First-principles data

We ran PET-OMat-S (machine-learned potential) on tetragonal ZnMg2P2 (I4/mmm) (remark: doubtful: the cell is unstable against strain in DFT) and found that its elastic constant C11 is 90.67 GPa, its elastic constant C12 is 41.35 GPa, its elastic constant C13 is 14.67 GPa, its elastic constant C33 is 150.6 GPa and its elastic constant C44 is -11.55 GPa.
When rhombohedral ZnPbSeTe (R3m) is calculated with PET-MAD-S 1.6 (machine-learned potential), the elastic constant C11 is 5.27 GPa, the elastic constant C12 is 61.14 GPa, the elastic constant C13 is -1.85 GPa, the elastic constant C33 is 14.68 GPa and the elastic constant C44 is -40.80 GPa.
We ran MACE-MPA-0 (machine-learned potential) on rhombohedral AgLiBrI (R3m) and found that its elastic constant C11 is 27.46 GPa, its elastic constant C12 is 14.80 GPa, its elastic constant C13 is 11.89 GPa, its elastic constant C33 is 34.71 GPa and its elastic constant C44 is -7.06 GPa.
When trigonal NiFeSbCl (P3m1) is calculated with PET-OMat-S (machine-learned potential), the elastic constant C11 is 32.42 GPa, the elastic constant C12 is 21.70 GPa, the elastic constant C13 is 19.19 GPa, the elastic constant C33 is 32.99 GPa and the elastic constant C44 is -50.40 GPa.
We ran PET-MAD-S 1.6 (machine-learned potential) on InYAl4N6 (P3m1) and found that its elastic constant C11 is 288.9 GPa, its elastic constant C12 is 105.7 GPa, its elastic constant C13 is 106.3 GPa, its elastic constant C33 is 330.6 GPa and its elastic constant C44 is -16.56 GPa.
We ran PET-OMat-S (machine-learned potential) on cubic RuAgPd2 (Fm-3m) (remark: doubtful: the cell is unstable against strain in DFT) and found that its elastic constant C11 is 118.9 GPa, its elastic constant C12 is 167.2 GPa and its elastic constant C44 is 83.49 GPa.
When CdSnO2 (P4mm) is calculated with r2SCAN (remark: doubtful: the cell is unstable against strain in DFT), the elastic constant C11 is 60.71 GPa, the elastic constant C12 is 61.07 GPa, the elastic constant C13 is 10.41 GPa, the elastic constant C33 is 31.10 GPa and the elastic constant C44 is -26.56 GPa.
When Rb2ZnCoCl6 (P-3m1) is calculated with SevenNet-l3i5 (machine-learned potential), the elastic constant C11 is 25.41 GPa, the elastic constant C12 is 10.81 GPa, the elastic constant C13 is 5.58 GPa, the elastic constant C33 is 43.92 GPa and the elastic constant C44 is 0.18 GPa.
We ran LDA on cubic Na2O (Pn-3m) (same cell size and shape as Ag2O) and found that its elastic constant C11 is 52.24 GPa, its elastic constant C12 is 76.38 GPa and its elastic constant C44 is 5.46 GPa.
We ran PET-OMAD-S (machine-learned potential) on rhombohedral ordered Ta0.5Nb0.5 (R-3m) and found that its elastic constant C11 is 126.8 GPa, its elastic constant C12 is 213.4 GPa, its elastic constant C13 is 156.4 GPa, its elastic constant C33 is 185.7 GPa and its elastic constant C44 is -66.45 GPa.
When rhombohedral PbBaCl6 (R-3m) is calculated with WC (remark: doubtful: the cell is unstable against strain in DFT), the elastic constant C11 is 24.05 GPa, the elastic constant C12 is 23.66 GPa, the elastic constant C13 is 26.76 GPa, the elastic constant C33 is 78.46 GPa and the elastic constant C44 is 12.87 GPa.
We ran PET-OMat-S (machine-learned potential) on Hg2CuSn (Fm-3m) (on the lattice of Rh2CuSn) and found that its elastic constant C11 is 321.7 GPa, its elastic constant C12 is 372.0 GPa and its elastic constant C44 is 41.61 GPa.
When cubic VO2 (Fd-3m) is calculated with CHGNet 0.3.0 (machine-learned potential), the elastic constant C11 is -12.91 GPa, the elastic constant C12 is 66.57 GPa and the elastic constant C44 is 29.16 GPa.
We ran PET-OMat-S (machine-learned potential) on trigonal ZnPbSSe (P3m1) (remark: doubtful: the cell is unstable against strain in DFT) and found that its elastic constant C11 is 53.83 GPa, its elastic constant C12 is 24.83 GPa, its elastic constant C13 is 26.15 GPa, its elastic constant C33 is 55.89 GPa and its elastic constant C44 is -14.59 GPa.
When hexagonal Al3WN4 (P-6m2) is calculated with MACE-MPA-0 (machine-learned potential), the elastic constant C11 is 515.6 GPa, the elastic constant C12 is 165.6 GPa, the elastic constant C13 is 84.35 GPa, the elastic constant C33 is 606.1 GPa and the elastic constant C44 is -1241 GPa.
We ran PET-OMAD-S (machine-learned potential) on rhombohedral GeSn2C2 (R3m) and found that its elastic constant C11 is 206.8 GPa, its elastic constant C12 is 69.74 GPa, its elastic constant C13 is 21.55 GPa, its elastic constant C33 is 141.1 GPa and its elastic constant C44 is -21.99 GPa.
When rhombohedral AlCuF4 (R-3m) is calculated with SevenNet-0 (machine-learned potential), the elastic constant C11 is 69.44 GPa, the elastic constant C12 is 170.1 GPa, the elastic constant C13 is 88.75 GPa, the elastic constant C33 is 146.6 GPa and the elastic constant C44 is -18.79 GPa.
We ran PET-OMat-S (machine-learned potential) on trigonal Ca3SiS (P3m1) (remark: doubtful: the cell is unstable against strain in DFT) and found that its elastic constant C11 is 33.60 GPa, its elastic constant C12 is 46.61 GPa, its elastic constant C13 is -1.97 GPa, its elastic constant C33 is 34.14 GPa and its elastic constant C44 is -39.95 GPa.
When trigonal Mo2RuSi6 (P-3m1) is calculated with MACE-MPA-0 (machine-learned potential), the elastic constant C11 is 156.0 GPa, the elastic constant C12 is 148.5 GPa, the elastic constant C13 is 99.13 GPa, the elastic constant C33 is 300.5 GPa and the elastic constant C44 is 124.1 GPa.
When rhombohedral HgCaMg2Se4 (R3m) is calculated with SevenNet-l3i5 (machine-learned potential), the elastic constant C11 is 78.68 GPa, the elastic constant C12 is 53.38 GPa, the elastic constant C13 is 40.26 GPa, the elastic constant C33 is 96.14 GPa and the elastic constant C44 is -148.0 GPa.
When rhombohedral AlNi2PtCu4 (R-3m) is calculated with PET-OMat-S (machine-learned potential), the elastic constant C11 is 272.6 GPa, the elastic constant C12 is 128.2 GPa, the elastic constant C13 is 95.72 GPa, the elastic constant C33 is 304.1 GPa and the elastic constant C44 is 28.91 GPa.
When rhombohedral VMnO3 (R-3) is calculated with SevenNet-0 (machine-learned potential) (remark: doubtful: the cell is unstable against strain in DFT), the elastic constant C11 is 190.1 GPa, the elastic constant C12 is 159.3 GPa, the elastic constant C13 is 101.4 GPa, the elastic constant C33 is 179.9 GPa and the elastic constant C44 is 25.60 GPa.
When rhombohedral TiMgO3 (R3m) is calculated with PBEsol (remark: doubtful: the cell is unstable against strain in DFT), the elastic constant C11 is 181.9 GPa, the elastic constant C12 is 155.7 GPa, the elastic constant C13 is 56.76 GPa, the elastic constant C33 is 197.3 GPa and the elastic constant C44 is -760.4 GPa.
We ran PBEsol on AlCu (Pm-3m) (remark: doubtful: the cell is unstable against strain in DFT) and found that its elastic constant C11 is 116.4 GPa, its elastic constant C12 is 137.9 GPa and its elastic constant C44 is 53.91 GPa.